Computed values

* unsupported 3-cation-layer (100) slab cleaved from ferroelectric o-Hf0.5Zr0.5O2 (Pca21), polar axis c, Hf and Zr in alternate planes, bare: r2SCAN+rVV10 (remark: not checked against measurements; it may have no barrier to the lower form; only metastable) ⟨d_M–O⟩ for μ_2-O at the positive polar surface 2.02 Å, ⟨q_Bader⟩ of O_2c at the positive polar surface -1.27 e, ⟨d_M–O⟩ for μ_3-O at the positive polar surface 2.09 Å, ⟨q_Bader⟩ of O_3c at the positive polar surface -1.33 e